[rev-vdW-DF2] reaction Ru(CH2CHCHCH2)(PhEt)* → Ru(CH2CHCCH2)(PhEt)* + H* on Ru(10-15) precovered with 11.8 H per nm², 1.69 nm² cell, PhEt: ethylbenzene (remark: this method missed its lab check on clean surfaces' barriers; it binds differently on the clean surface): TS energy shift, covered minus clean surface, gas-referenced = 1.60 eV
[HSE06 on r2SCAN+rVV10 geometries] a free-standing (101) film of 8 cation layers cut from polar orthorhombic (Pca21) HfO2, polar axis c, with 1 × (3 O replaced by 2 N) on each face per 36 Å² cell, faces named by its polarization as cut (remark: not checked against measurements; the film left that phase as it relaxed, and what it became depends on the search; the bare film is only metastable): ΔE_rxn for the bare film reacting with NH₃ to release H₂O, per 3 O exchanged for 2 N (negative = exothermic) = 3.344 eV
[r²SCAN] amorphous In-Ga-Zn-O (In:Ga:Zn = 1:3:2), O atom (bonded to 1 In, 2 Ga and 1 Zn; 2.54 Å from the defect) at interstitial H (charge -1; as H on metal; nearest metals Ga at 1.6 Å, Zn at 1.8 Å, Ga at 3.1 Å, In at 3.2 Å and Ga at 3.3 Å) (remark: not checked against measurements; a learned potential made the glass; usually not the lowest form at this charge; without the cell's charged background, about 0.2 eV higher per unit of positive charge; with the core hole its sign may differ): O 1s BE shift (initial state only) vs. mean O BE of the defect-free film = 0.28 eV, initial-state chemical shift of the O 1s XPS binding energy from the same atom's defect-free value = -0.12 eV
[PW6B95-D3(BJ)//ωB97X-D3(BJ)] homogeneous gas-phase protolytic reaction between MoF₅ and N₂H₄ producing Mo(NH₂NH)F₄ and HF (remark: the same calculation in ωB97M-V missed its lab check on transition metals' reaction enthalpies): ΔHr(T = 298 K) = -46.9 kJ/mol
[r²SCAN] amorphous In-Ga-O with In:Ga = 1:2, In atom (with a share of the trapped electrons; neighbours O at 2.15, 2.21, 2.22 and 2.33 Å; nearest metal Ga at 2.58 Å; 1.54 Å from the defect) at an O vacancy with one H 3.6 Å away (charge -1; as H on metal; the missing O was bonded to 1 In and 2 Ga; the metals nearest to the vacant site are In at 1.5 Å, Ga at 1.7 Å, In at 2.5 Å, Ga at 3.0 Å and Ga at 3.3 Å) (remark: not checked against measurements; a learned potential made the glass; metals trap two of the electrons, and in HSE06 such forms are almost never as stable as charge +1; without the cell's charged background, about 0.2 eV higher per unit of positive charge; with the core hole its sign may differ): In 1s BE shift (initial state only) vs. mean In BE of the defect-free film = 0.13 eV, initial-state chemical shift of the In 1s XPS binding energy from the same atom's defect-free value = -0.06 eV
[r2SCAN on HSE06 geometries] 4H-SiC (space group P63mc), Ir on Si's site, 4H polytype, charge -2, spin 3/2, on the hexagonal site of Si, about C3v symmetry, nucleus: C with 3 Si at 1.82 to 1.83 Å and 1 Ir at 2.08 Å, 2.08 Å from the atom with the most spin: Voronoi atomic spin population ρ = 0.156 electrons
[r2SCAN+rVV10] clean Si(001)-(2×1) surface, εxx = εyy = −3.0%, neutral Sb atom on Si's site, A = 2.22 nm² per surface cell: average Sb–host bond length for Sb in the sixth atomic layer = 2.53 Å, mean Sb–host bond length in the ninth atomic layer = 2.53 Å
[r2SCAN+rVV10 on rescaled r2SCAN geometries] IrSi (iridium monosilicide) (space group Pnma, No. 62), bound P–vacancy pair, with the vacancy on the Ir site,, 5-fold Ir-coordinated P, one Si transferred from the Si to the Ir sublattice, relative to the defect-free host, P supplied by PH₃ with H₂ as by-product, Ir at its elemental chemical potential (remark: not checked against measurements): energy of solution ΔE_sol (ZPE not included) = 1.82 eV, solution energy E_sol with r²SCAN ZPE = 1.64 eV